DFT results

crystal; symmetry; theory; remark; calculated band gap [eV]
TlFeCl3; C2/c; r2SCAN+U+rVV10; -; 2.97
triclinic PdAg₂LiCl₆; #1; HSE06; -; 1.60
triclinic Nb₂Ca₄O₉; #1; HSE06; -; 4.08
trigonal Ce₂BaSe₃; #164; HSE06; -; 0.00
orthorhombic Sn₂CaTe₃; #71; HSE06; -; 0.89
hexagonal Cd₃PrP₃; #194; GW (G0W0@r2SCAN); 4f levels left out; 1.13
tetragonal U₂BaNa₂S₇; #139; HSE06; -; 1.97
MgHgSi2P4; I-4; GW (G0W0@r2SCAN); -; 2.31